HgSbNI2 (space group Amm2) by rev-vdW-DF2 -> hole effective mass mh* harmonically averaged over directions 0.955 m0
cubic PTO (space group Pm-3m, #221) by PBEsol -> hole effective mass mh* harmonically averaged over directions 0.410 m0